First-principles data

According to DFT (r2SCAN), a neutral aluminum monovacancy (site 3 of 4) in In₂Al₄NP₅ (P1, no. 1) (24-atom supercell, elemental reference states) has an E_f of 3.41 eV.